Computed values

When Sn7Mn6Sc in Cm, No. 8 is calculated with DFT (r2SCAN), the density is 7.13 g/cm³, the cohesive energy is 3.36 eV/atom and the states at Fermi level is 0.616 per eV per atom.

We ran DFT (r2SCAN) on Dy2NaRbO4 in P6_3/mmc, No. 194 and found that its density is 6.73 g/cm³ and its energy above competing phases is 6 meV/atom.

When MoNbBC in Cmcm, No. 63 is calculated with DFT (r2SCAN), the density is 8.13 g/cm³, the energy above competing phases is -47 meV/atom, the cohesive energy is 7.10 eV/atom and the states at Fermi level is 0.29 per eV per atom.

When PbCa2O4 in Pbam, No. 55 is calculated with DFT (r2SCAN), the density is 6.04 g/cm³, the energy above competing phases is -41 meV/atom and the cohesive energy is 4.97 eV/atom.

When SnZr2CoTe2 in P-4m2, No. 115 is calculated with DFT (r2SCAN), the density is 7.57 g/cm³, the cohesive energy is 4.53 eV/atom and the states at Fermi level is 0.348 per eV per atom.

We ran DFT (r2SCAN) on Pt2NiSi6 in P-3m1, No. 164 and found that its density is 7.56 g/cm³, its energy above competing phases is 47 meV/atom, its cohesive energy is 5.27 eV/atom and its states at Fermi level is 0.25 per eV per atom.

Experimentally, HfSi (Pnma) has a density of 10.27 g/cm³ (FeB type). We ran DFT (r2SCAN) on FeB-type HfSi in Pnma, No. 62 and found that its density is 10.13 g/cm³, its energy above competing phases is -84 meV/atom, its cohesive energy is 6.37 eV/atom and its states at Fermi level is 0.19 per eV per atom.

We ran r2SCAN+rVV10 on Sn2IrTe in P-3m1, No. 164 and found that its density is 9.30 g/cm³, its cohesive energy is 4.45 eV/atom and its states at Fermi level is 0.32 per eV per atom.

We ran DFT (r2SCAN) on La2Pb2O7 in Fd-3m, No. 227 and found that its density is 7.99 g/cm³, its energy above competing phases is -109 meV/atom and its cohesive energy is 5.34 eV/atom.

When NbThB4 in Cmmm, No. 65 is calculated with DFT (r2SCAN), the density is 8.63 g/cm³, the energy above competing phases is 33 meV/atom, the cohesive energy is 6.85 eV/atom and the states at Fermi level is 0.26 per eV per atom.

We ran DFT (r2SCAN) on Ru3Ti2Sc in Cmmm, No. 65 and found that its density is 8.19 g/cm³, its energy above competing phases is 11 meV/atom, its cohesive energy is 6.14 eV/atom and its states at Fermi level is 0.29 per eV per atom.

We ran DFT (r2SCAN) on Ba4La2Cu5TiO14 in P4/mmm and found that its density is 6.41 g/cm³, its energy above competing phases is 21 meV/atom, its cohesive energy is 5.41 eV/atom and its states at Fermi level is 0.32 per eV per atom.